Computed values

Task: estimate the r²SCAN+rVV10 result for a CrB₄(101)/LuPd(100) stack.
Answer: W_sep 3.34 J m-2, shortest interfacial contact distance 2.49 angstrom and ΔΦ (CrB₄ relative to LuPd) 1.65 eV

Q: What does r²SCAN+rVV10 give for an InSb(110)/LaRhO₃(001) stack?
A: The W_sep is 1.20 J m-2, the shortest interfacial contact distance is 2.03 angstrom and the interface dipole is -0.27 eV.

Q: What does r²SCAN+rVV10 give for P3121 IrGe4(10-11) on P-4m2 AlGaAs2(100) [zincblende (110)] (remark: this method failed a lab check: work of separation)?
A: The W_sep is 1.07 J m-2.

Task: estimate the r²SCAN+rVV10 result for a PrOBr(001)/Sr₄P₂O(001) stack.
Answer: W_sep 0.28 J m-2, shortest interfacial contact distance 3.25 angstrom and interface dipole 0.20 eV

Task: estimate the r²SCAN+rVV10 result for an AuSn₄(001)/Sb₂Te(0001) stack.
Answer: W_sep 0.51 J m-2, shortest interfacial contact distance 2.97 angstrom and ΔΦ (AuSn₄ relative to Sb₂Te) -0.03 eV

Q: What does r²SCAN+rVV10 give for a rhombohedral MoS₂(0001)/CaSc₂O₄(100) stack?
A: The W_sep is 0.45 J m-2, the shortest interfacial contact distance is 3.00 angstrom and the interface dipole is 0.40 eV.

Q: What does r²SCAN+rVV10 give for a Nb₂Se₃(10-1)/PbTe(100) stack (remark: this method failed a lab check: work of separation)?
A: The W_sep is 0.41 J m-2.

Q: What does r²SCAN+rVV10 give for Al(111) on MgB2(10−11) (aluminium diboride structure)?
A: The W_sep is 2.09 J m-2, the interfacial work of adhesion (bounded above by 2γ of the metal) is 2.06 J m-2, the Young's contact angle is 0 deg and the interfacial spacing d is 1.86 angstrom.

Task: estimate the r²SCAN+rVV10 result for the BAs(110) (zinc blende structure)–Tl(0001) interface (remark: this method failed its lab check).
Answer: W_sep 0.85 J m-2, interfacial work of adhesion (bounded above by 2γ of the metal) 0.85 J m-2 and Young's contact angle 36 deg

Task: estimate the r²SCAN+rVV10 result for a ZnSe(110)/YSF(10-10) stack.
Answer: W_sep 0.65 J m-2, shortest interfacial contact distance 2.27 angstrom and interface dipole -0.11 eV

Q: What does r²SCAN+rVV10 give for a hexagonal CdS(0001)A/BaMg₂Bi₂(0001) stack?
A: The W_sep is 0.94 J m-2, the shortest interfacial contact distance is 2.59 angstrom and the interface dipole is 0.70 eV.

Task: estimate the r²SCAN+rVV10 result for P4/mmm MnPt(110) on P63/mmc C(0001).
Answer: W_sep 0.48 J m-2, shortest interfacial contact distance 3.31 angstrom and ΔΦ (MnPt relative to C) 0.38 eV

Task: estimate the r²SCAN+rVV10 result for a ZnSnAs₂(110)/AgInSe₂(110) stack.
Answer: W_sep 1.23 J m-2, shortest interfacial contact distance 2.52 angstrom and interface dipole -0.21 eV

Q: What does r²SCAN+rVV10 give for the B-terminated TaB₂(0001) (aluminium diboride structure)–Ag(111) interface?
A: The W_sep is 2.09 J m-2, the interfacial work of adhesion (bounded above by 2γ of the metal) is 2.09 J m-2, the Young's contact angle is 46 deg and the interfacial spacing d is 2.27 angstrom.

Q: What does r²SCAN+rVV10 give for Au(001) on SrMoO4(001) (scheelite structure) (remark: this method failed a lab check: a work of adhesion's change between two substrates)?
A: The W_sep is 0.53 J m-2, the interfacial work of adhesion (bounded above by 2γ of the metal) is 0.53 J m-2 and the Young's contact angle is 128 deg.

Task: estimate the r²SCAN+rVV10 result for an YB₄(100)/WN(10-10) stack.
Answer: W_sep 2.13 J m-2, shortest interfacial contact distance 1.53 angstrom and ΔΦ (YB₄ relative to WN) -1.27 eV